Calculated properties

r2SCAN gives Sc<sub>2</sub>ZrCo<sub>3</sub> [P4/mmm, tetragonal] a DOS within ~0.4 eV of E<sub>F</sub> of 0.405 states/eV per atom, a spin polarisation of the electronic states near the Fermi level of 36.29 % and a largest local spin magnetic moment μ<sub>spin</sub> of 1.205 Bohr magnetons.

PBEsol predicts that SnGe [Cm, monoclinic] (remark: doubtful: it relaxed to a cell whose proportions differ from the given one's by over 8%) has a DOS within ~0.4 eV of E<sub>F</sub> of 0.065 states/eV per atom.

LDA predicts that TaNb<sub>2</sub>Au<sub>6</sub>In<sub>3</sub> [Cmmm, orthorhombic] has a DOS within ~0.4 eV of E<sub>F</sub> of 0.472 states/eV per atom.

PBEsol predicts that NbS [P-6m2, hexagonal] has a DOS within ~0.4 eV of E<sub>F</sub> of 0.589 states/eV per atom.

PBEsol predicts that MnAu<sub>7</sub> [I4/mmm, tetragonal] (using the MnPt<sub>7</sub> cell parameters) has a DOS within ~0.4 eV of E<sub>F</sub> of 0.432 states/eV per atom, a maximum zone-centre phonon frequency ω<sub>max</sub> of the modelled cell of 222.2 cm-1 and a largest local spin magnetic moment μ<sub>spin</sub> of 3.975 Bohr magnetons.

AM05 predicts that WSnO<sub>4</sub> [Cmmm, orthorhombic] has a DOS within ~0.4 eV of E<sub>F</sub> of 0.478 states/eV per atom.

HSE03 gives HfZrCr<sub>4</sub> [F-43m, cubic] a DOS within ~0.4 eV of E<sub>F</sub> of 0.579 states/eV per atom.

rev-vdW-DF2 gives Cd<sub>3</sub>Y<sub>6</sub>Al<sub>2</sub>In [Immm, orthorhombic] a DOS within ~0.4 eV of E<sub>F</sub> of 0.689 states/eV per atom.